First-principles data

At the MACE-MPA-0 (machine-learned potential) level, cubic LuNi$_4$Sn (space group F$\bar{4}$3m, cubic) (+1% biaxial strain in (001), no Poisson relaxation) shows an E$_{strained}$ − E$_{unstrained}$ of 2.400 meV atom⁻¹ and a mean in-plane stress (negative in compression) of 2.624 GPa.
According to bond-order (force field), trigonal Cd$_2$SeTe (space group P3m1, trigonal) (under biaxial strain of +1.5% in the (0001) plane) has an E$_{strained}$ − E$_{unstrained}$ of 3.680 meV atom⁻¹ and a mean in-plane stress (negative in compression) of 1.235 GPa.